Calculated properties

With r2SCAN with HSE06 band edges, we obtain for the Hf3Si2/Si(100) contact, with interfacial Er (remark: this method failed its lab check; 4f levels left out) a φBn of 0.21 eV and a φBp of 0.91 eV.